Calculated properties

Formula, Symmetry, Case, Method, Remark, Result, experiment
FePt2Zn intermetallic, No. 123, biaxially strained by -1.2% in the (001) plane, PBEsol+SOC, -, magnetic moment per atom 0.84 μB/atom, -
hafnium tantalum germanide HfTa2Ge2, No. 127, under uniaxial strain of -2% in the [110] direction, PET-OMat-S (machine-learned potential), -, mean atomic volume 17.2 Å³/atom, -
lutetium rhodium copper germanide Lu2RhCuGe4, No. 38, under uniaxial strain of -2% in the [010] direction, DFT (r2SCAN), -, "density of states within about 0.2 eV of the Fermi energy 0.266 states/eV per atom; ΔE vs. the undeformed cell 2.125 meV atom⁻¹; σ (uniaxial, tension positive) -1.566 GPa", -
Mg2SnS4, I-42m, +1.2% biaxial strain in the (100) plane, B1WC, -, computed band gap 3.58 eV, "unstrained Mg2SnS4 (orthorhombic, Pnma): band gap 2.05 eV (approximate)"
titanium iron nitride TiFeN, No. 129, 90° magnetic spiral, hybrid DFT (HSE06), -, computed band gap 0.00 eV, -
C4H10, P21/c, at 1 GPa, r²SCAN+D3(BJ), doubtful, electron effective mass 1.75 mₑ, -
In6P3AsSb2, No. 156, under uniaxial strain of -1% in the [0001] direction, PET-OMat-S (machine-learned potential), -, mean atomic volume 30.1 Å³/atom, -
dinickel germanide (Ni2Ge), No. 189, biaxially strained by -1% in the (0001) plane, PET-OMat-S (machine-learned potential), -, ΔE vs. the undeformed cell 1.011 meV atom⁻¹; average of the two in-plane principal stresses (tension taken as positive) -1.297 GPa, -